C₁₃H₆S₁₂ (space group P1̄, No. 2) (pressurized to 0.5 GPa) was studied in r²SCAN+D4, where its hole effective mass (harmonic mean over directions) equals 1.114 m₀.
PF₃ (space group Ama2, No. 40) (pressurized to 4 GPa) was studied in HSE06+D3 (remark: doubtful), where its hole effective mass (harmonic mean over directions) equals 5.654 m₀.
ZnAs₂ (space group Pna2₁, No. 33) was studied in TASK, where its hole effective mass (harmonic mean over directions) equals 0.440 m₀. When ZnAs2 (monoclinic, P21/c) is measured, the hole mass is 2.45 m_e.
Within DFT-PBEsol, Mg₅SnS₅Se (space group Pm, No. 6) is found to have a hole effective mass (harmonic mean over directions) of 0.496 m₀.
Within DFT-PBEsol, Nb₂O₅ (space group Pmma, No. 51) (biaxially strained by +2% in the (001) plane) is found to have a hole effective mass (harmonic mean over directions) of 1.826 m₀, a strain energy per atom of 12.34 meV per atom and an average in-plane stress (σ_xx + σ_yy)/2 (tensile > 0) of 8.078 GPa.
TeSeO₄ (space group Ima2, No. 46) (biaxially strained by -1.5% in the (100) plane) was studied in DFT-PBEsol, where its hole effective mass (harmonic mean over directions) equals 1.235 m₀, its strain energy per atom equals 1.890 meV per atom and its average in-plane stress (σ_xx + σ_yy)/2 (tensile > 0) equals -0.992 GPa.
Within AM05, zinc-blende CdSe (space group F4̄3m, No. 216) (+2.4% biaxial strain in (110), no Poisson relaxation) is found to have a hole effective mass (harmonic mean over directions) of 0.139 m₀, a strain energy per atom of 10.64 meV per atom and an average in-plane stress (σ_xx + σ_yy)/2 (tensile > 0) of 2.419 GPa. As measured, unstrained CdSe (P63mc) has a hole mass of 0.6 m_e.
Within SOGGA, SrGeCl6 (space group R-3m) (remark: doubtful: it relaxed to a cell whose proportions differ from the given one's by over 8%) is found to have a hole effective mass (harmonic mean over directions) of 2.820 m₀, an elastic modulus C11 of 5.14 GPa, an elastic modulus C12 of 1.98 GPa, an elastic modulus C13 of 9.18 GPa and an elastic modulus C33 of 66.87 GPa.
Within DFT-r2SCAN, Cs₄CdZnGe₂ (space group C2/m, No. 12) (biaxially strained by -1.5% in the (001) plane) is found to have a hole effective mass (harmonic mean over directions) of 0.591 m₀, a strain energy per atom of 1.585 meV per atom and an average in-plane stress (σ_xx + σ_yy)/2 (tensile > 0) of -0.399 GPa.
SrPb₄Se₄S (space group Immm, No. 71) was studied in DFT-r2SCAN, where its hole effective mass (harmonic mean over directions) equals 0.201 m₀.
Within DFT-PBEsol, Ag₂SiS₃ (space group P2₁/c, No. 14) (biaxially strained by +1% in the (001) plane) is found to have a hole effective mass (harmonic mean over directions) of 1.851 m₀, a strain energy per atom of 0.712 meV per atom and an average in-plane stress (σ_xx + σ_yy)/2 (tensile > 0) of 0.577 GPa.
C14H8S2 (space group P21/c) was studied in HLE17 (remark: doubtful), where its hole effective mass (harmonic mean over directions) equals 5.351 m₀.
Within DFT-PBEsol, CuPt-ordered Ga₂PAs (pressurized to 2 GPa) is found to have a hole effective mass (harmonic mean over directions) of 0.153 m₀.
InAl4As4Sb (space group R3m) (+1% biaxial strain in the (0001) plane, other dimensions held) was studied in SCAN, where its hole effective mass (harmonic mean over directions) equals 0.239 m₀.
Within MGGAC, Cs₄Sr₂Cl₄IBr₃ (space group Amm2, No. 38) (remark: doubtful) is found to have a hole effective mass (harmonic mean over directions) of 2.582 m₀.
α-AgGaO₂ (biaxially strained by +1.5% in the (0001) plane) was studied in GLLB-SC (remark: doubtful), where its hole effective mass (harmonic mean over directions) equals 1.119 m₀.
GaO (space group Imm2, No. 44) was studied in HSE12s (remark: doubtful), where its hole effective mass (harmonic mean over directions) equals 0.608 m₀.
Within BEEF-vdW, Fr₂NiF₆ (space group Fm3̄m, No. 225) (biaxially strained by +1.5% in the (001) plane) is found to have a hole effective mass (harmonic mean over directions) of 4.143 m₀.
Within DFT-PBEsol, ScGe₃S₆H₃ (space group R3m, No. 160) is found to have a hole effective mass (harmonic mean over directions) of 1.312 m₀.
BaP₂O₄H₄ (space group Ccce, No. 68) (+0.5% axial strain in the [001] direction) was studied in BLYP+D3(BJ) (remark: doubtful: it relaxed to a cell whose proportions differ from the given one's by over 8%), where its hole effective mass (harmonic mean over directions) equals 1.361 m₀, its strain energy per atom equals 0.205 meV per atom and its tension-positive uniaxial stress equals 0.273 GPa.
NaLi2Rh3Te6 (space group R-3) was studied in TASK, where its hole effective mass (harmonic mean over directions) equals 0.588 m₀.
InGa₃Al₃As₇ (space group R3m, No. 160) (biaxially strained by -0.75% in the (0001) plane) was studied in DFT-r2SCAN, where its hole effective mass (harmonic mean over directions) equals 0.250 m₀, its strain energy per atom equals 1.351 meV per atom and its average in-plane stress (σ_xx + σ_yy)/2 (tensile > 0) equals -1.239 GPa.
Within LAK, vacancy-ordered double perovskite Rb₂SeBr₆ (uniaxial [111] strain of +2.4%, laterally clamped) is found to have a hole effective mass (harmonic mean over directions) of 1.954 m₀.
InGa₃Al₄N₈ (space group P3m1, No. 156) (pressurized to 3 GPa) was studied in DFT-r2SCAN, where its hole effective mass (harmonic mean over directions) equals 0.822 m₀.